Simulation summary

compound & space group & functional & remark & result \\
\hline
SrMn$_{2}$(PO$_{4}$)$_{2}$ & P$\bar{1}$ & r2SCAN+U & - & second-order elastic constant C$_{11}$ 127 GPa; second-order elastic constant C$_{12}$ 59.2 GPa; second-order elastic constant C$_{13}$ 55.7 GPa; second-order elastic constant C$_{22}$ 127 GPa; second-order elastic constant C$_{23}$ 74.4 GPa; second-order elastic constant C$_{33}$ 132 GPa \\
CaGeSe$_{2}$ & Pmn2$_{1}$ & r2SCAN+rVV10 & - & second-order elastic constant C$_{11}$ 104 GPa; second-order elastic constant C$_{12}$ 14.9 GPa; second-order elastic constant C$_{13}$ 43.3 GPa; second-order elastic constant C$_{22}$ 126 GPa; second-order elastic constant C$_{23}$ 11.8 GPa; second-order elastic constant C$_{33}$ 79.3 GPa \\
Sr$_{2}$Mg$_{16}$Zn & R3m & r2SCAN meta-GGA & - & second-order elastic constant C$_{11}$ 67.1 GPa; second-order elastic constant C$_{12}$ 20.4 GPa; second-order elastic constant C$_{13}$ 14.9 GPa; second-order elastic constant C$_{33}$ 77.3 GPa; second-order elastic constant C$_{44}$ 20.5 GPa; second-order elastic constant C$_{14}$ -1.4 GPa \\
Cu$_{2}$MgSiS$_{4}$ & I$\bar{4}$2m & r2SCAN meta-GGA & - & second-order elastic constant C$_{11}$ 113 GPa; second-order elastic constant C$_{12}$ 72.1 GPa; second-order elastic constant C$_{13}$ 66.0 GPa; second-order elastic constant C$_{33}$ 101 GPa; second-order elastic constant C$_{44}$ 44.2 GPa; second-order elastic constant C$_{66}$ 43.4 GPa \\
BaNi2(PO4)2 & R-3 & r2SCAN+U & - & second-order elastic constant C$_{11}$ 216 GPa; second-order elastic constant C$_{12}$ 76.4 GPa; second-order elastic constant C$_{13}$ 45.4 GPa; second-order elastic constant C$_{33}$ 79.0 GPa; second-order elastic constant C$_{44}$ 49.8 GPa; second-order elastic constant C$_{14}$ -7.5 GPa \\
Ti$_{5}$Rh$_{4}$Zn & P4/mmm & r2SCAN meta-GGA & elastically unstable & second-order elastic constant C$_{11}$ 174 GPa; second-order elastic constant C$_{12}$ 216 GPa; second-order elastic constant C$_{13}$ 159 GPa; second-order elastic constant C$_{33}$ 225 GPa; second-order elastic constant C$_{44}$ 60.3 GPa; second-order elastic constant C$_{66}$ 61.2 GPa \\
Hf$_{2}$O & Pnnm & r2SCAN meta-GGA & - & second-order elastic constant C$_{11}$ 352 GPa; second-order elastic constant C$_{12}$ 105 GPa; second-order elastic constant C$_{13}$ 99.5 GPa; second-order elastic constant C$_{22}$ 331 GPa; second-order elastic constant C$_{23}$ 102 GPa; second-order elastic constant C$_{33}$ 348 GPa \\
Ca2ZnBi2 & Cmc21 & r2SCAN+rVV10 & - & second-order elastic constant C$_{11}$ 93.3 GPa; second-order elastic constant C$_{12}$ 33.0 GPa; second-order elastic constant C$_{13}$ 26.7 GPa; second-order elastic constant C$_{22}$ 71.6 GPa; second-order elastic constant C$_{23}$ 22.2 GPa; second-order elastic constant C$_{33}$ 35.7 GPa \\
alpha-manganese sulfate & - & r2SCAN+U & - & second-order elastic constant C$_{44}$ 38.0 GPa; second-order elastic constant C$_{55}$ 49.0 GPa; second-order elastic constant C$_{66}$ 30.5 GPa \\
Sr2CuF8 & P-1 & r2SCAN meta-GGA & - & second-order elastic constant C$_{44}$ 24.4 GPa; second-order elastic constant C$_{55}$ 28.6 GPa; second-order elastic constant C$_{66}$ 21.2 GPa; second-order elastic constant C$_{14}$ -1.9 GPa; second-order elastic constant C$_{15}$ -5.5 GPa; second-order elastic constant C$_{16}$ -9.4 GPa \\
SrGaTaO$_{5}$ & C2/c & r2SCAN meta-GGA & - & second-order elastic constant C$_{46}$ 27.8 GPa \\
C12H19N3O2 & P-1 & r2SCAN+rVV10 & - & second-order elastic constant C$_{45}$ -0.8 GPa; second-order elastic constant C$_{46}$ -1.5 GPa; second-order elastic constant C$_{56}$ 1.6 GPa \\
Y2PdSn3 & Cm & r2SCAN meta-GGA & - & second-order elastic constant C$_{44}$ 32.1 GPa; second-order elastic constant C$_{55}$ 31.6 GPa; second-order elastic constant C$_{66}$ 31.2 GPa; second-order elastic constant C$_{15}$ -7.4 GPa; second-order elastic constant C$_{25}$ 10.0 GPa; second-order elastic constant C$_{35}$ -5.4 GPa \\
Y$_{3}$IrSi$_{3}$ & C2/m & r2SCAN meta-GGA & - & second-order elastic constant C$_{11}$ 197 GPa; second-order elastic constant C$_{12}$ 71.4 GPa; second-order elastic constant C$_{13}$ 41.5 GPa; second-order elastic constant C$_{22}$ 208 GPa; second-order elastic constant C$_{23}$ 66.8 GPa; second-order elastic constant C$_{33}$ 214 GPa \\
Hf2Co & Fd-3m & r2SCAN meta-GGA & - & second-order elastic constant C$_{11}$ 218 GPa; second-order elastic constant C$_{12}$ 103 GPa; second-order elastic constant C$_{44}$ 54.6 GPa \\
Co3Ni4Pd & C2/m & r2SCAN meta-GGA & - & second-order elastic constant C$_{46}$ -11.6 GPa \\
NbNiB$_{3}$ & Cmcm & r2SCAN meta-GGA & - & second-order elastic constant C$_{11}$ 470 GPa; second-order elastic constant C$_{12}$ 160 GPa; second-order elastic constant C$_{13}$ 160 GPa; second-order elastic constant C$_{22}$ 594 GPa; second-order elastic constant C$_{23}$ 126 GPa; second-order elastic constant C$_{33}$ 593 GPa \\
ZnNiOS & P6$_{3}$mc & r2SCAN meta-GGA & - & second-order elastic constant C$_{11}$ 172 GPa; second-order elastic constant C$_{12}$ 74.4 GPa; second-order elastic constant C$_{13}$ 77.8 GPa; second-order elastic constant C$_{33}$ 227 GPa; second-order elastic constant C$_{44}$ 35.2 GPa \\
Pt$_{5}$GaSi & P4/mmm & r2SCAN meta-GGA & - & second-order elastic constant C$_{11}$ 320 GPa; second-order elastic constant C$_{12}$ 219 GPa; second-order elastic constant C$_{13}$ 173 GPa; second-order elastic constant C$_{33}$ 327 GPa; second-order elastic constant C$_{44}$ 86.0 GPa; second-order elastic constant C$_{66}$ 125 GPa \\
Zr$_{2}$NbGa$_{2}$ & P4/mbm & r2SCAN meta-GGA & - & second-order elastic constant C$_{11}$ 230 GPa; second-order elastic constant C$_{12}$ 73.7 GPa; second-order elastic constant C$_{13}$ 88.3 GPa; second-order elastic constant C$_{33}$ 187 GPa; second-order elastic constant C$_{44}$ 107 GPa; second-order elastic constant C$_{66}$ 85.4 GPa \\
NiPt$_{2}$Sn$_{4}$ & R$\bar{3}$m & r2SCAN meta-GGA & - & second-order elastic constant C$_{11}$ 169 GPa; second-order elastic constant C$_{12}$ 103 GPa; second-order elastic constant C$_{13}$ 81.8 GPa; second-order elastic constant C$_{33}$ 201 GPa; second-order elastic constant C$_{44}$ 51.6 GPa; second-order elastic constant C$_{14}$ 5.7 GPa \\
Dy3Ir3Ga8 & Immm & r2SCAN meta-GGA & - & second-order elastic constant C$_{11}$ 201 GPa; second-order elastic constant C$_{12}$ 72.7 GPa; second-order elastic constant C$_{13}$ 74.0 GPa; second-order elastic constant C$_{22}$ 166 GPa; second-order elastic constant C$_{23}$ 77.9 GPa; second-order elastic constant C$_{33}$ 192 GPa \\
orthorhombic barium fluoride & - & r2SCAN meta-GGA & - & second-order elastic constant C$_{44}$ 9.5 GPa; second-order elastic constant C$_{55}$ 26.7 GPa; second-order elastic constant C$_{66}$ 24.4 GPa \\
Ni2In-type strontium hydride & - & r2SCAN meta-GGA & - & second-order elastic constant C$_{11}$ 87.8 GPa; second-order elastic constant C$_{12}$ 48.4 GPa; second-order elastic constant C$_{13}$ 17.2 GPa; second-order elastic constant C$_{33}$ 53.3 GPa; second-order elastic constant C$_{44}$ 35.6 GPa \\